DFT results

When Na4Zn2TiSnS2Se6 (Cm, No. 8) is calculated with DFT-r2SCAN, the formation energy from the elements is -1.03 eV per atom.
We ran SevenNet-l3i5+D3(BJ) (machine-learned potential) on Ba2SeTe (Pmmn, No. 59) and found that its formation energy from the elements is -1.95 eV per atom.
We ran BEEF-vdW on Hg3ZnTe4 (Pc, No. 7) and found that its formation energy from the elements is -0.14 eV per atom.
When Ti10BC5Si4 (P2/m, No. 10) is calculated with DFT-HSE06 (remark: doubtful: it includes the strain energy of another functional's geometry), the formation energy from the elements is -0.90 eV per atom.
When Ge2BiSb3Te8 (Pm) is calculated with optB88-vdW (remark: doubtful: it includes the strain energy of another functional's geometry), the formation energy from the elements is -0.13 eV per atom.
We ran SevenNet-0 (machine-learned potential) on HfPd2Cu (I4/mmm) and found that its formation energy from the elements is -0.64 eV per atom.
We ran DFT-PBEsol on WS3 (P6/mmm) and found that its formation energy from the elements is -0.07 eV per atom.
When MnNiSe3 (R-3, No. 148) is calculated with optB88-vdW (remark: not the ground state; doubtful: it includes the strain energy of another functional's geometry), the formation energy from the elements is -0.32 eV per atom.
When BaSrCd2Cr4O16 (P-4m2, No. 115) is calculated with r²SCAN+rVV10, the formation energy from the elements is -2.08 eV per atom.
We ran optB86b-vdW on CsInBr2 (C2/c) (remark: doubtful: it includes the strain energy of another functional's geometry) and found that its formation energy from the elements is -1.45 eV per atom.
We ran rVV10 on Ni2CuTe4S2 (Cm, No. 8) and found that its formation energy from the elements is -0.15 eV per atom.
We ran DFT-HSE06 on MgIn2Se2Te2 (C2) and found that its formation energy from the elements is -0.75 eV per atom.
We ran PET-OMat-S (machine-learned potential) on Al5GaSi6P6 (Cm, No. 8) and found that its formation energy from the elements is -0.36 eV per atom.
We ran r²SCAN+SOC on ScHf2Zr3N6 (C2/m, No. 12) (remark: doubtful: it includes the strain energy of another functional's geometry) and found that its formation energy from the elements is -2.00 eV per atom.
When HfSn7B4N4 (Cm) is calculated with DFT-r2SCAN (remark: doubtful: it includes the strain energy of another functional's geometry), the formation energy from the elements is 0.22 eV per atom.
We ran r²SCAN+SOC on Ba4Li3AgCu4As8 (I-42m, No. 121) (remark: doubtful: it includes the strain energy of another functional's geometry) and found that its formation energy from the elements is -0.77 eV per atom.